Compound & Theory & Remark & Computed Tauc optical gap [eV] \\
\hline
Ge$_{50}$In$_{16}$S$_{21}$Te$_{13}$ glass & r2SCAN with HSE06's shift & a learned potential made the glass; this method failed a lab check: Tauc gap, between like materials & 0.346 \\